DFT results

Mn2LuSb2 [P-3m1]; HSE06; electronic density of states near the Fermi level (within about 0.2 eV): 0.413 states/eV per atom; maximum spin magnetic moment on a single atom: 4.341 Bohr magnetons